First-principles data

Compound; Space group; Case; Functional; Result
(112̄0)-oriented HgZn₂Te₃ surface; P3m1; 4.4-Å-thick slab; r²SCAN; "average nearest-neighbor distance ⟨dNN⟩ 2.607 angstrom; film thickness t from the outermost nuclear positions 3.019 angstrom; shortest interatomic distance 2.568 angstrom"
ScPdCu; Cmcm; (100) surface, 8.5 Å film; r²SCAN; "average nearest-neighbor distance ⟨dNN⟩ 2.621 angstrom; film thickness t from the outermost nuclear positions 6.394 angstrom; shortest interatomic distance 2.556 angstrom"
(010)-oriented ordered Hf₀.₂₅Ti₀.₇₅Si surface; Pmc2₁; 10.1-Å-thick slab; r²SCAN; "average nearest-neighbor distance ⟨dNN⟩ 2.474 angstrom; film thickness t from the outermost nuclear positions 9.203 angstrom; shortest interatomic distance 2.362 angstrom"
CuV₂F₁₂; P1̄; two-dimensional crystal, number of layers: 2; r²SCAN+D3(BJ); "average nearest-neighbor distance ⟨dNN⟩ 1.787 angstrom; vertical distance between the top and bottom atoms 15.38 angstrom; mean interlayer distance 8.261 angstrom"
(010)-oriented Pd₂Se₃ surface; Pbcn; 9.8-Å-thick slab; r²SCAN; "average nearest-neighbor distance ⟨dNN⟩ 2.473 angstrom; film thickness t from the outermost nuclear positions 9.209 angstrom; shortest interatomic distance 2.415 angstrom"
(100)-oriented KGeF₃ surface; P2₁/m; 13.5-Å-thick slab; HSE; "average nearest-neighbor distance ⟨dNN⟩ 2.011 angstrom; film thickness t from the outermost nuclear positions 11.80 angstrom; shortest interatomic distance 1.827 angstrom"
Ti3Al; P63/mmc; (10-11) surface, 16.8 Å film; r²SCAN; "average nearest-neighbor distance ⟨dNN⟩ 2.775 angstrom; film thickness t from the outermost nuclear positions 16.24 angstrom; shortest interatomic distance 2.697 angstrom"
(001)-oriented alpha-magnesium sesquicarbide surface; -; 9.3-Å-thick slab; HSE; "average nearest-neighbor distance ⟨dNN⟩ 1.651 angstrom; film thickness t from the outermost nuclear positions 7.450 angstrom; shortest interatomic distance 1.316 angstrom"
(101̄0)-oriented CaCuIn surface; P6̄2m; 6.4-Å-thick slab; r²SCAN; "average nearest-neighbor distance ⟨dNN⟩ 2.768 angstrom; film thickness t from the outermost nuclear positions 5.031 angstrom; shortest interatomic distance 2.672 angstrom"
Ir2ZnGa; P4/mmm; (110) surface, 10.6 Å film; r²SCAN; "average nearest-neighbor distance ⟨dNN⟩ 2.565 angstrom; film thickness t from the outermost nuclear positions 8.794 angstrom; shortest interatomic distance 2.514 angstrom"
ThCo; -; (001)-oriented film, ca. 8 Å thick, outermost cobalt exchanged for platinum; GGA-PBEsol; "average nearest-neighbor distance ⟨dNN⟩ 2.720 angstrom; vertical distance between the top and bottom atoms 6.072 angstrom; first-neighbor distance from a substitutional site to the film's host atoms 2.764 angstrom"
(112̄0)-oriented Mg₃TiRh₄ surface; R3̄m; 6.5-Å-thick slab; r²SCAN; "average nearest-neighbor distance ⟨dNN⟩ 2.569 angstrom; film thickness t from the outermost nuclear positions 4.745 angstrom; shortest interatomic distance 2.487 angstrom"
Li₂TlCl₃; -; (010)-oriented film, around 8 Å in thickness, indices relative to the ordered structure's axes, outermost Tl exchanged for Cs; GGA-PBEsol; "average nearest-neighbor distance ⟨dNN⟩ 2.507 angstrom; vertical distance between the top and bottom atoms 5.488 angstrom; first-neighbor distance from a substitutional site to the film's host atoms 3.388 angstrom"
SrNiGe2; Cmmm; (100) surface, 4.1 Å film; r²SCAN; "average nearest-neighbor distance ⟨dNN⟩ 2.544 angstrom; film thickness t from the outermost nuclear positions 2.659 angstrom; shortest interatomic distance 2.277 angstrom"
TiPd₂Sn; -; (100)-oriented film, approximately 8 Å in thickness, {110}-oriented in the parent tetragonal frame, rhodium in place of the outermost palladium; GGA-PBEsol; "average nearest-neighbor distance ⟨dNN⟩ 2.611 angstrom; vertical distance between the top and bottom atoms 6.825 angstrom; first-neighbor distance from a substitutional site to the film's host atoms 2.422 angstrom"
RuPdAs; F-43m; (110) surface, 12.1 Å film; r²SCAN; "average nearest-neighbor distance ⟨dNN⟩ 2.450 angstrom; film thickness t from the outermost nuclear positions 10.22 angstrom; shortest interatomic distance 2.394 angstrom"
RbPdF6; R-3m; (11-20) surface, 11.6 Å film; r²SCAN; "average nearest-neighbor distance ⟨dNN⟩ 2.003 angstrom; film thickness t from the outermost nuclear positions 10.28 angstrom; shortest interatomic distance 1.869 angstrom"
KCuSe; P63/mmc; (11-20) surface, 6.2 Å film; HSE; "average nearest-neighbor distance ⟨dNN⟩ 2.594 angstrom; film thickness t from the outermost nuclear positions 4.509 angstrom; shortest interatomic distance 2.272 angstrom"
(100)-oriented LaNiGeN surface; P4/nmm; 3.8-Å-thick slab; r²SCAN; "average nearest-neighbor distance ⟨dNN⟩ 2.136 angstrom; film thickness t from the outermost nuclear positions 2.356 angstrom; shortest interatomic distance 1.974 angstrom"
FeCoPt2; Pmmm; (110) surface, 6.5 Å film; GGA-PBEsol; "average nearest-neighbor distance ⟨dNN⟩ 2.580 angstrom; film thickness t from the outermost nuclear positions 4.268 angstrom; shortest interatomic distance 2.566 angstrom"
RbCuCl₃ (rubidium copper trichloride); I4/mmm; (100) slab, 6.8-Å-thick slab; r²SCAN; "average nearest-neighbor distance ⟨dNN⟩ 2.427 angstrom; film thickness t from the outermost nuclear positions 6.486 angstrom; shortest interatomic distance 2.151 angstrom"
FeCo2Pt3Ni2; P4mm; (110) surface, 9.4 Å film; r²SCAN; "average nearest-neighbor distance ⟨dNN⟩ 2.501 angstrom; film thickness t from the outermost nuclear positions 8.029 angstrom; shortest interatomic distance 2.324 angstrom"
(112̄0)-oriented Y₄N₃ surface; R3̄m; 6.9-Å-thick slab; r²SCAN; "average nearest-neighbor distance ⟨dNN⟩ 2.227 angstrom; film thickness t from the outermost nuclear positions 5.480 angstrom; shortest interatomic distance 2.152 angstrom"
(010)-oriented Mg₂ZrO₄ surface; C2/m; 6.6-Å-thick slab; HSE; "average nearest-neighbor distance ⟨dNN⟩ 1.947 angstrom; film thickness t from the outermost nuclear positions 5.130 angstrom; shortest interatomic distance 1.890 angstrom"